{"compound": "ordered Cs1.5Rb0.5CuAs", "space_group": "Pm, #6", "system": "substitutional K on the Rb site, 1/4 substitution", "method": "r²SCAN0", "calculated largest eigenvalue gap in the neighborhood of the Fermi level [eV]": 2.409, "calculated energy separation between the highest filled and lowest empty states [eV]": 2.409}
{"compound": "C40 chromium disilicide", "method": "GAM", "calculated largest eigenvalue gap in the neighborhood of the Fermi level [eV]": 0.295, "calculated energy separation between the highest filled and lowest empty states [eV]": 0.295, "measured": "band gap 0.3 eV (300 K)"}